DFT results

We ran r2SCAN+rVV10 on the (01-1) surface of bismuth zirconium oxide BiZrO4 [P-1, no. 2] (remark: about 0.4 eV less on a face of like energy) and found that its semilocal EA is 4.82 eV and its semi-local DFT ionization potential (IP) is 6.15 eV.
When the (0001) surface of Na2Co(CO3)2 [R-3] is calculated with r2SCAN+rVV10, the semilocal EA is 1.74 eV and the semi-local DFT ionization potential (IP) is 3.46 eV.
We ran r2SCAN+rVV10 on the (132) surface of cadmium beryllium telluride Cd4BeTe5 [I-4, no. 82] and found that its semilocal EA is 3.94 eV and its semi-local DFT ionization potential (IP) is 5.52 eV.
We ran r2SCAN+rVV10 on the (110) surface of orthorhombic Bi2MoO6 and found that its semilocal EA is 4.16 eV and its semi-local DFT ionization potential (IP) is 6.46 eV.
We ran r²SCAN on the (001) surface of double perovskite Sr2SmBiO6 (remark: from the mean of two faces 1.1 eV apart; about 1.2 eV more on a face of like energy; 4f levels left out) and found that its semilocal EA is 2.42 eV and its semi-local DFT ionization potential (IP) is 5.22 eV.
When the (010) surface of HgZn3S4 [Pmn21] is calculated with r2SCAN+rVV10, the semilocal EA is 4.39 eV and the semi-local DFT ionization potential (IP) is 6.14 eV.
We ran r2SCAN+rVV10 on the (101) surface of β-SnF2 and found that its semilocal EA is 2.26 eV and its semi-local DFT ionization potential (IP) is 5.88 eV.
Experiment gives Cu2ZnSnS4 (I-4) an ionisation energy of 5.28 eV (single crystal, XPS). We ran r2SCAN+rVV10 on the (010) surface of copper zinc tin sulfide Cu2ZnSnS4 [Pc, no. 7] and found that its semilocal EA is 4.65 eV and its semi-local DFT ionization potential (IP) is 5.17 eV.